Simulation summary

r²SCAN gives Cr2 Gd1 Li1 O8 [I-4m2, #119] a number of 5d electrons per gadolinium atom in filled states of 1.1, an occupied Gd 5d band center relative to the valence band maximum of -2.81 eV, a number of 4f electrons per gadolinium atom in filled states of 7.1, an occupied Gd 4f band center relative to the valence band maximum of -2.03 eV, a number of 3d electrons per chromium atom in filled states of 3.9 and an occupied Cr 3d band center relative to the valence band maximum of -3.69 eV.
r2SCAN+U+rVV10 predicts that H4 N2 O3 W1 [P3_221, #154] has a number of 1s electrons per hydrogen atom in filled states of 0.4 and an occupied H 1s band center relative to the valence band maximum of -6.15 eV.